Calculated properties

cesium rubidium gold germanide (Cs₃Rb₃Au₂Ge₈) in No. 25 | LDA | energy of mixing from Rb3AuGe4 and Cs3AuGe4 in the Pmmn structure: 5.608 meV/atom